First-principles data

Q: What does DFT-PBEsol give for alpha-GaN (-2% biaxial strain in the (0001) plane) (remark: doubtful)?
A: The mean in-plane stress, positive in tension is -9.098 GPa.

Q: What does DFT-PBEsol give for cubic SZn (-1% biaxial strain in the (001) plane) (remark: doubtful)?
A: The mean in-plane stress, positive in tension is -1.162 GPa.

Task: estimate the PBE+D3(BJ) result for B2 AgMg (space group Pm-3m, no. 221) (+1.5% biaxial strain in the (001) plane) (remark: doubtful: the k-mesh, or the interpolation on it, may be too coarse).
Answer: mean in-plane stress, positive in tension 1.080 GPa

Q: What does DFT-r2SCAN give for NaPF6 (space group Fm-3m) (+4.5% biaxial strain in the (001) plane)?
A: The mean in-plane stress, positive in tension is 2.314 GPa.

Q: What does DFT-r2SCAN give for TaGa3 (space group I4/mmm) (-1.2% biaxial strain in the (001) plane)?
A: The mean in-plane stress, positive in tension is -4.421 GPa.

Task: estimate the DFT-PBEsol result for zinc-blende AsGa (space group F-43m, no. 216) (+4.5% biaxial strain in the (001) plane) (remark: doubtful).
Answer: mean in-plane stress, positive in tension 4.345 GPa

Task: estimate the DFT-PBEsol result for AlGaP2 (space group P-4m2, no. 115) (+2% biaxial strain in the (001) plane) (remark: doubtful).
Answer: mean in-plane stress, positive in tension 2.352 GPa

Task: estimate the rev-vdW-DF2 result for GaAlO3 (space group R3m) (+1.5% biaxial strain in the (0001) plane) (remark: doubtful).
Answer: mean in-plane stress, positive in tension -1.329 GPa

Task: estimate the DFT-PBEsol result for ScInGaN3 (space group P3m1) (+2.25% biaxial strain in the (0001) plane, other dimensions held) (remark: doubtful).
Answer: mean in-plane stress, positive in tension 10.57 GPa

Q: What does DFT-PBEsol give for CuAu-ordered AlGaN2 (space group P-4m2, no. 115) (+1% biaxial strain in the (001) plane, other dimensions held) (remark: doubtful)?
A: The mean in-plane stress, positive in tension is 4.052 GPa.

Q: What does DFT-PBEsol give for C2HfSi (space group P-4m2, no. 115) (-2% biaxial strain in the (001) plane)?
A: The mean in-plane stress, positive in tension is -5.834 GPa.

Task: estimate the DFT-PBEsol result for GaIn2N3 (space group P-3m1, no. 164) (+3% biaxial strain in the (0001) plane, other dimensions held).
Answer: mean in-plane stress, positive in tension 12.18 GPa

Q: What does DFT-PBEsol give for CaGaHSi (space group P3m1, no. 156) (+3% biaxial strain in the (0001) plane) (remark: doubtful)?
A: The mean in-plane stress, positive in tension is 5.111 GPa.

Task: estimate the DFT-r2SCAN result for CoO2Pt delafossite (+4.5% biaxial strain in the (0001) plane, other dimensions held).
Answer: mean in-plane stress, positive in tension 19.61 GPa